crystal  symmetry  system  method  remark  result
Y2O3 (yttrium(III) oxide)  R-3c  -  HSE  -  lattice thermal conductivity in its best direction at 300 K by the Boltzmann equation in HSE06 13.00 W/(m K)
La3InS6  R-3  -  r2SCAN+rVV10  -  net moment 0.00 μB/atom
ZrNbC2  R-3m  pair: Nb Zr  a learned potential  -  cost of the cheapest exchange of two atoms by a learned potential, in cells that it relaxed and DFT didn't 0.20 eV; height of the lowest other order in the smallest cells, or in any if it lies clearly below the crystal, by a learned potential, in cells that it relaxed and DFT didn't 11 meV per atom
TlV2Cl8  C2/m  -  r²SCAN  the magnetic order is undecided  net moment 0.27 μB/atom